Calculated properties

We ran RPBE//rev-vdW-DF2 on Al(N(CH3)2)(hfac) adsorbed on Al/Cu-terminated θ-CuAl2(101) (hfac: hexafluoroacetylacetonate) (remark: the same calculation in rev-vdW-DF2 missed its lab check) and found that its formation energy, reference states Al(s), CH4(g), NH3(g), H2O(g), HF(g) and H2(g) is 11.43 eV.

When one Cl atom on free-standing monolayer 1H-MoS2 with two S vacancies, one in each face and as close as they can be is calculated with transition-state theory on RPBE-D3(0) on r2SCAN+rVV10 geometries (remark: not checked against measurements; bonds of the sheet break open; rough, by a factor of ten or more; no tunnelling), the base-10 logarithm of the through-sheet barrier-crossing rate in s⁻¹ (from the landing position, 25 °C) is -43.0 and the base-10 logarithm of the through-sheet barrier-crossing rate in s⁻¹ (from the landing position, 400 °C) is -12.1.

We ran binary-encounter-Bethe (BEB) theory on G0W0 levels//ωB97X-D3(BJ) on gaseous CuCl(OH) (name: chloro(hydroxo)copper) (remark: not checked against measurements) and found that its 100 eV total electron ionisation (EI) cross-section is 8.28 Å², its 200 eV total electron ionisation (EI) cross-section is 7.35 Å², its 500 eV total electron ionisation (EI) cross-section is 4.88 Å² and its 1000 eV total electron ionisation (EI) cross-section is 3.14 Å².

When an O atom (bonded to 2 In, 1 Ga and 1 Zn; 3.75 Å from the defect) at an O vacancy (charge 0; the missing O was bonded to 2 In, 1 Ga and 1 Zn; nearest metals Ga at 2.2 Å, Zn at 2.2 Å, In at 2.3 Å, In at 2.6 Å and In at 3.0 Å) in a-In–Ga–Zn–O with cation ratio In:Ga:Zn = 2:1:1 is calculated with HSE06 on r2SCAN geometries (remark: such values missed their lab check; a learned potential made the glass; includes a lasting rearrangement of the glass), the oxygen-17 quadrupolar coupling C_Q is -2.19 MHz.